Formula & Space group & Case & Theory & ΔEf [eV atom⁻¹] & lab value \\
\hline
SrZnSn5 & Cc & - & r2SCAN meta-GGA & -0.22 & - \\
CuHK₂Mn₂S₄ & Pmc2₁ & - & r2SCAN meta-GGA & -0.99 & - \\
In₂SiTe₅ & C222₁ & - & r²SCAN+rVV10 & -0.28 & - \\
Ga₂S₅Si & C2/m & - & r²SCAN+rVV10 & -0.75 & - \\
F₅GaHg & C2/c & - & r²SCAN+rVV10 & -2.35 & - \\
SrCa3Pb2Sn2Po6Te2 & Fmmm & - & r²SCAN+rVV10 & -1.00 & - \\
Rb2CuVO4 & Pnma & - & r2SCAN meta-GGA & -2.06 & - \\
LaAs (lanthanum arsenide) & Cmcm & - & r2SCAN meta-GGA & -1.63 & LaAs (NaCl structure, Fm-3m): formation enthalpy = -73 kcal/mol \\
BiMoO4 & P-1 & - & r²SCAN+rVV10 & -1.79 & - \\
GaMgN₈Ti₆ & P4mm & non-spin-polarized & r2SCAN meta-GGA & -1.61 & - \\
Mo₃NaSe₃ & P6₃/m & - & r²SCAN+rVV10 & -0.74 & - \\
Ca₉OSn₃ & P3̄m1 & - & r2SCAN meta-GGA & -1.01 & - \\
Al4Ge3SiSe4 & Pm & - & r²SCAN+rVV10 & -0.57 & - \\
CoNa₂O₃ & Cmc2₁ & - & r2SCAN meta-GGA & -1.45 & - \\
Y2FeNi2 & Cmce & - & r2SCAN meta-GGA & -0.27 & - \\
V₃Zn & Pm3̄n & - & r2SCAN meta-GGA & -0.02 & - \\
MnInSi & P4/nmm & - & r2SCAN meta-GGA & -0.06 & - \\
F₈SbV & C2/m & - & r²SCAN+rVV10 & -2.71 & - \\
CrMoO3 & R-3 & - & HSE06 hybrid DFT & -2.02 & - \\
C₄Co₃FeLu₄ & P4₂/mmc & - & r2SCAN meta-GGA & -0.39 & - \\
Cu₅MnO₄ & P4/mmm & - & r²SCAN+U & -0.72 & - \\
Chevrel-phase Mo₆S₈Sn & - & - & r²SCAN+rVV10 & -0.76 & - \\
O₁₇Sb₂Sc₂Sr₇Ti₄V₂ & I4/mmm & - & r2SCAN meta-GGA & -3.02 & - \\
IrNiO₆Sr & P3̄1c & - & r²SCAN+U & -1.40 & - \\